Computed values

r2SCAN+rVV10 predicts that CuAuBr2Cl2 (space group C2/c) has a volume per atom of 26.2 Å3/atom.

DFT-r2SCAN predicts that YbRh2Si2 (space group I4/mmm) has a volume per atom of 16.2 Å3/atom.